Simulation summary

Formula, Symmetry, Case, Theory, Remark, Result
alpha-quartz SiO2, P3221, "As on Si's site next to Mg on Si's site, charge -1, atom: As with 4 O at 1.62 to 1.71 Å, part of the defect", r²SCAN ΔSCF, such values missed their lab check, As 3d core-level binding energy shift relative to substitutional As on the Si site in charge state +1 -2.41 eV; initial-state As 3d binding-energy shift with respect to the As_Si defect with charge +1 -2.48 eV; As 3d XPS shift due to final-state effects (referenced to arsenic substituting for silicon in the +1 charge state) 0.07 eV
InGaZnO4, P2/m, "(v_Ga + v_O) complex, cation-ordered structure, O site coordinated by 2 Ga + 2 Zn (mean distance 1.99 Å), total magnetic moment 2 μB for q = +1 and 1 μB for q = 0", HSE06, "one charge is never the lowest (negative U); the carrier changes its orbital on the way; from an extrapolated curve; such barriers missed their lab check, and real ones can be far lower", "classical barrier to electron trapping by the defect in charge state +1, from configuration-coordinate curves 0.19 eV"
the reaction CH3O* → HCHO* + H* on Ru(10-11), -, -, optB88-vdW//rev-vdW-DF2, not checked against measurements, "energy change of the surface reaction, each species adsorbed on its own -0.21 eV"
isolated slab with 8 metal-atom layers built from bulk Fm-3m HfO2 in the (110) orientation, -, surface loading of 3 H2O for every 36 Å² of each face, one-shot HSE06 on r²SCAN+rVV10 orbitals and geometries, "not checked against measurements; the film left that phase as it relaxed, and what it became depends on the search", "surface excess energy per unit area relative to the parent crystal and gaseous H2O at 0 K, averaged over both sides -0.773 J/m^2; excess energy over the bulk monoclinic (P21/c) polymorph and free H2O molecules at 0 K 21.4 meV per cation"